We ran PBEsol on PtZn$_2$Al (P6$_3$/mmc, No. 194) and found that its lowest optical phonon at the zone centre (negative if imaginary) is 50.96 cm⁻¹, its resistivity from phonons at 300 K (in the basal plane) is 7.660 μΩ cm, its resistivity from phonons at 300 K (along c) is 17.53 μΩ cm, its electron-phonon coupling constant λ is 0.312 and its electrons' mean free path at 300 K is 14.69 nm.
We ran PBEsol on SrBi$_2$O$_4$ (C2/m, No. 12) (in the unit cell of CaBi$_2$O$_4$) and found that its lowest optical phonon at the zone centre (negative if imaginary) is 66.12 cm⁻¹, its mean electronic relative permittivity is 5.183 and its long-wavelength refractive index (mean over directions) is 2.277.
We ran r2SCAN on AlB$_2$N$_3$ (P3m1, No. 156) (external pressure of 2.5 GPa) and found that its lowest optical phonon at the zone centre (negative if imaginary) is 246.8 cm⁻¹, its mean lattice thermal conductivity at 300 K is 118.6 W/(m K), its lattice thermal conductivity across the c axis at 300 K is 131.7 W/(m K) and its mean lattice thermal conductivity at 300 K with a single isotope of each element is 126.9 W/(m K).
When SrPd$_2$In (P6$_3$/mmc, No. 194) (uniaxially strained by +0.5% along [11$\bar{2}$0]) is calculated with r2SCAN, the lowest optical phonon at the zone centre (negative if imaginary) is 36.74 cm⁻¹.
When XA-type Fe$_2$CoSi (biaxially strained by +0.75% in the (001) plane) is calculated with PBEsol, the lowest optical phonon at the zone centre (negative if imaginary) is 264.1 cm⁻¹.
We ran PBEsol on MoWAl4 (Cmmm) and found that its lowest optical phonon at the zone centre (negative if imaginary) is -142.1 cm⁻¹.
We ran PBEsol on TaRhNi$_2$ (I$\bar{4}$m2, No. 119) and found that its lowest optical phonon at the zone centre (negative if imaginary) is 159.5 cm⁻¹, its resistivity from phonons at 300 K (in the basal plane) is 19.27 μΩ cm, its resistivity from phonons at 300 K (along c) is 20.25 μΩ cm and its electrons' mean free path at 300 K is 6.562 nm.
We ran HSE06 on Ga2Al3P2Sb3 (R3m) and found that its lowest optical phonon at the zone centre (negative if imaginary) is 39.09 cm⁻¹.
We ran PBEsol on GaAl$_6$BN$_8$ (P$\bar{4}$m2, No. 115) and found that its lowest optical phonon at the zone centre (negative if imaginary) is 195.8 cm⁻¹, its mean electronic relative permittivity is 4.909, its mean lattice thermal conductivity at 300 K is 63.67 W/(m K), its lattice thermal conductivity across the c axis at 300 K is 64.55 W/(m K), its lattice thermal conductivity along the c axis at 300 K is 61.92 W/(m K) and its mean lattice thermal conductivity at 300 K with a single isotope of each element is 65.53 W/(m K).
When YZn2AlSi (Imm2) is calculated with PBEsol, the lowest optical phonon at the zone centre (negative if imaginary) is 98.88 cm⁻¹, the electron-phonon coupling constant λ is 0.348 and the electrons' mean free path at 300 K is 7.685 nm.
We ran r2SCAN on Cs$_2$HfBr$_5$I (I4mm, No. 107) (uniaxially strained by -2% along [110]) and found that its lowest optical phonon at the zone centre (negative if imaginary) is 21.01 cm⁻¹, its mean electronic relative permittivity is 3.244 and its long-wavelength refractive index (mean over directions) is 1.801.
We ran r2SCAN on Mg$_2$Zn$_3$S$_4$Se (R3m, No. 160) and found that its lowest optical phonon at the zone centre (negative if imaginary) is 36.90 cm⁻¹.
We ran PBEsol on CdHg2S2Se (C2) and found that its lowest optical phonon at the zone centre (negative if imaginary) is 31.28 cm⁻¹.
When SnGeSi$_6$ (Pmm2, No. 25) (strained +1.5% in shear between [010] and [001]) is calculated with SevenNet-0 (machine-learned potential), the lowest optical phonon at the zone centre (negative if imaginary) is 78.84 cm⁻¹.
When GeF$_4$ (I$\bar{4}$3m, No. 217) is calculated with rVV10, the lowest optical phonon at the zone centre (negative if imaginary) is 127.5 cm⁻¹.
When Zr$_4$RuAlN$_2$ (P$\bar{6}$m2, No. 187) is calculated with PBEsol, the lowest optical phonon at the zone centre (negative if imaginary) is 63.76 cm⁻¹, the resistivity from phonons at 300 K (in the basal plane) is 44.61 μΩ cm, the resistivity from phonons at 300 K (along c) is 86.51 μΩ cm, the electron-phonon coupling constant λ is 0.543 and the electrons' mean free path at 300 K is 3.942 nm.